r²SCAN+rVV10 gives orthorhombic NiB(010) on top of monoclinic ScAl3N4(010) [wurtzite (11-20)] (remark: this method failed a lab check: work of separation) a work of separation of 1.45 J/m².
r²SCAN+rVV10 predicts that Cu2SnTe3 [Imm2] has a volume of 28.2 Å³ per atom.
r²SCAN+rVV10 with HSE06 band edges predicts that monolayer WSTe stacked on monolayer WSSe (remark: this method failed a lab check: barrier for holes) has a hole barrier from the lower sheet into the upper of -0.576 eV.
r²SCAN+rVV10 gives a film of Ru(0001) on TaN(10−11) (ε-TaN type) a work of separation of 3.86 J/m², a work of adhesion (at most twice the metal's surface energy) of 3.86 J/m², a contact angle of 79.0 degrees and a spacing of 1.73 Å.
DFT (PBEsol) predicts that Ti2GaC MAX phase (partner: Zn(0001)) has a work of adhesion to Zn(0001) by PBEsol of 2.92 J/m² and a wetting ratio with Zn(0001) by PBEsol of 3.016.
r²SCAN+rVV10 with HSE06 band edges predicts that the tetragonal SrZnF4(001)/tetragonal Ca2ZnN2(001) heterojunction has a valence offset (film less substrate) of -6.42 eV and a conduction offset (film less substrate) of -0.366 eV.
r2SCAN meta-GGA gives Ba in Cu a slope of the stacking-fault energy of -7.21 mJ/m² per at.%, a stacking-fault energy of the pure metal of 51.1 mJ/m² and a volume added per dissolved atom of 25.4 Å³.
a dielectric-dependent hybrid + spin-orbit coupling gives the β-Al1.25In0.25Ga0.5O3/β-Ga1.75Al0.25O3 heterojunction, strained to β-Ga2O3 (001) an electron barrier from the first layer into the second of -0.473 eV, a calculated first layer's gap of 5.92 eV and a calculated second layer's gap of 5.23 eV.
r²SCAN+rVV10 gives monolayer W0.5Mo0.5S2 stacked on monolayer BiBrTe a binding energy of 14.2 meV/Å², a spacing of 3.55 Å and an interface dipole of 0.0475 eV.
r²SCAN+rVV10 gives cubic Li2S(110) on top of monoclinic Ga2O3(100) a work of separation of 0.796 J/m², a shortest distance across of 2.00 Å and an interface dipole of -0.595 eV.
r²SCAN+rVV10 with HSE06 band edges predicts that Im-3m Fe(110) on Cmcm CsCuO(110) (remark: this method failed a lab check: a barrier's change between two metals on one substrate) has an electron barrier of 1.57 eV and a hole barrier of 0.616 eV.
r²SCAN+rVV10 gives monoclinic Nb2O5(001) on top of hexagonal AgAlO2(11-20) a work of separation of 1.13 J/m², a shortest distance across of 1.91 Å and an interface dipole of 1.78 eV.
r²SCAN+rVV10 gives hexagonal Nb2AlC(0001) on top of cubic Co2MnSi(111) a work of separation of 4.91 J/m², a shortest distance across of 2.28 Å and a contact potential of 1.03 eV.
r²SCAN+rVV10 gives cubic Xe(110) on top of orthorhombic SnS(100) a work of separation of 0.145 J/m², a shortest distance across of 3.95 Å and an interface dipole of -0.0900 eV.
r²SCAN+rVV10 predicts that R-3m Bi2GeTe4(0001) on I4/mmm PbF4(001) has a work of separation of 0.487 J/m², a shortest distance across of 2.68 Å and an interface dipole of -3.59 eV.
r2SCAN meta-GGA predicts that a Lu3Hf gate on a-ZrO2 (remark: a learned potential made the glass) has a work function of the parted electrode of 3.21 eV and a unrelaxed work of separation of 4.71 J/m².
r²SCAN+rVV10 with HSE06 band edges predicts that the rhombohedral GeSb2Te4(0001)/tetragonal BiOF(001) heterojunction has a valence offset (film less substrate) of 2.67 eV and a conduction offset (film less substrate) of -1.31 eV.
r²SCAN+rVV10 gives orthorhombic BaAg2(011) on top of cubic ZrRh3(111) a work of separation of 2.17 J/m², a shortest distance across of 2.65 Å and a contact potential of -2.17 eV.
r²SCAN+rVV10 predicts that cubic K(110) on top of cubic K2S(111) (remark: this method failed a lab check: work of separation) has a work of separation of 0.165 J/m².
r²SCAN+rVV10 with HSE06 band edges predicts that the orthorhombic Ag2BaSnSe4(100)/cubic ZnS(110) heterojunction has a valence offset (film less substrate) of 1.80 eV and a conduction offset (film less substrate) of -0.728 eV.
r²SCAN+rVV10 gives Fm-3m Al(111) on P63/mmc GaSe(0001) a shortest distance across of 3.26 Å and an interface dipole of -0.0248 eV.
HSE06 + spin-orbit coupling gives the Ge/Ge0.3125Si0.6875 heterojunction, strained to Si0.125Ge0.875 (001) an electron barrier from the first layer into the second of -0.497 eV, a hole barrier from the first layer into the second of 0.439 eV, a calculated first layer's gap of 0.707 eV and a calculated second layer's gap of 0.649 eV.
r²SCAN+rVV10 gives cubic Al(110) on top of cubic ThTe(110) a work of separation of 1.58 J/m², a shortest distance across of 2.95 Å and a contact potential of 1.68 eV.
r²SCAN+rVV10 gives cubic ScSe(100) on top of orthorhombic Sb2Se3(100) (remark: this method failed a lab check: work of separation) a work of separation of 0.855 J/m².
r²SCAN+rVV10 predicts that monoclinic ZnAs2(100) on top of tetragonal NdSF(001) has a work of separation of 0.503 J/m², a shortest distance across of 3.25 Å and an interface dipole of -0.556 eV.
r²SCAN+rVV10 predicts that ML MoSSe (S side down) supported on VTe2 has a unrelaxed work of separation of 0.291 J/m², a spacing of 3.50 Å, a work function of the contact of 4.83 eV and a change of vacuum level on adding the sheet of -0.587 eV.
r²SCAN+rVV10 gives trigonal La2O3(0001) on top of tetragonal CuInS2(101) a work of separation of 0.746 J/m², a shortest distance across of 2.07 Å and an interface dipole of -1.04 eV.
r²SCAN+rVV10 gives tetragonal MoSi2(110) on top of monoclinic BiO2(111) (remark: this method failed a lab check: work of separation) a work of separation of 4.06 J/m².
r²SCAN+rVV10 with HSE06 band edges predicts that the trigonal BaMg2As2(10-11)/rhombohedral GeTe(11-20) heterojunction has a valence offset (film less substrate) of -0.448 eV and a conduction offset (film less substrate) of 0.420 eV.
r²SCAN+rVV10 gives tetragonal Sn(101) on top of cubic TmTl(110) a work of separation of 1.59 J/m², a shortest distance across of 2.92 Å and a contact potential of 0.404 eV.
r²SCAN+rVV10 with HSE06 band edges gives Cmc21 Bi2SiO5(100) on Cmcm Ta3N5(110) a valence offset (film less substrate) of -1.50 eV and a conduction offset (film less substrate) of 0.00213 eV.
r²SCAN+rVV10 predicts that hexagonal WN(0001) on top of cubic Au(111) has a work of separation of 4.40 J/m², a shortest distance across of 2.81 Å and a contact potential of -0.0242 eV.